Calculated properties

Crystal, Space group, Method, Remark, Result
SrCa2PbBr8, P2/m, r2SCAN+rVV10, -, calculated minimum direct band gap 4.19 eV; calculated SOC-corrected band gap 3.34 eV
CCl2F2, Fdd2, HSE06, -, calculated minimum direct band gap 7.27 eV; calculated SOC-corrected band gap 7.27 eV
RaAg6F12, R-3m, r²SCAN, -, calculated minimum direct band gap 0.29 eV; calculated SOC-corrected band gap 0.17 eV
AgMoAsO6, P-31c, HSE06, -, calculated minimum direct band gap 1.27 eV; calculated SOC-corrected band gap 0.99 eV; calculated smallest direct gap including spin–orbit coupling (SOC) 1.23 eV
half-Heusler TiPtSn, F-43m, HSE06, -, calculated minimum direct band gap 2.18 eV; calculated SOC-corrected band gap 1.25 eV; calculated smallest direct gap including spin–orbit coupling (SOC) 2.05 eV
CsLaMgI6, P312, HSE06, -, calculated minimum direct band gap 4.20 eV; calculated SOC-corrected band gap 3.85 eV; calculated smallest direct gap including spin–orbit coupling (SOC) 3.85 eV
Tl6SeO12, R-3, HSE06, -, calculated minimum direct band gap 0.75 eV; calculated SOC-corrected band gap 0.74 eV; calculated smallest direct gap including spin–orbit coupling (SOC) 0.74 eV
GaAl2CrS6, C2/c, HSE06, -, calculated minimum direct band gap 2.28 eV
CoMoO3(SeO3)·H2O, P-1, HSE06, -, calculated minimum direct band gap 3.39 eV
CaPbCr2O8, P-3m1, HSE06, -, calculated minimum direct band gap 3.84 eV; calculated SOC-corrected band gap 3.39 eV; calculated smallest direct gap including spin–orbit coupling (SOC) 3.67 eV
YScGe2O7, C2, HSE06, -, calculated minimum direct band gap 5.95 eV; calculated SOC-corrected band gap 5.95 eV
Ba2CaBi2, Cmc21, HSE06, -, calculated minimum direct band gap 1.45 eV; calculated SOC-corrected band gap 0.95 eV; calculated smallest direct gap including spin–orbit coupling (SOC) 1.06 eV
MnPuO4(OH)2, Cm, HSE06, -, calculated minimum direct band gap 1.91 eV
K2LiBi, Cmcm, HSE06, -, calculated minimum direct band gap 1.02 eV; calculated SOC-corrected band gap 0.55 eV; calculated smallest direct gap including spin–orbit coupling (SOC) 0.57 eV
CuCd2(AsO4)2, P-1, HSE06, -, calculated minimum direct band gap 3.80 eV
InSiPo, R-3m, HSE06, -, calculated minimum direct band gap 0.49 eV; calculated SOC-corrected band gap 0.00 eV
Ba3CuTi2O8, C2/m, r2SCAN+U, -, calculated minimum direct band gap 2.62 eV
TlInPaBr6, P-31c, HSE06, -, calculated minimum direct band gap 3.31 eV
Cs5P2I, I4/mcm, HSE06, -, calculated minimum direct band gap 1.04 eV; calculated SOC-corrected band gap 0.78 eV; calculated smallest direct gap including spin–orbit coupling (SOC) 1.03 eV
Rb2US2Br2, I4/mmm, r2SCAN+rVV10, -, calculated minimum direct band gap 0.94 eV
CdInICl2, P21/m, HSE06, -, calculated minimum direct band gap 3.09 eV; calculated SOC-corrected band gap 2.78 eV; calculated smallest direct gap including spin–orbit coupling (SOC) 3.03 eV
CsI4, P21/c, r2SCAN+rVV10, -, calculated minimum direct band gap 1.93 eV; calculated SOC-corrected band gap 1.73 eV
Rb2TcI5Br, I4mm, r2SCAN+rVV10, -, calculated minimum direct band gap 1.09 eV; calculated SOC-corrected band gap 0.92 eV
Cs3TbTm2Te6, C2/m, HSE06, 4f levels left out, calculated minimum direct band gap 2.57 eV; calculated SOC-corrected band gap 1.59 eV; calculated smallest direct gap including spin–orbit coupling (SOC) 2.38 eV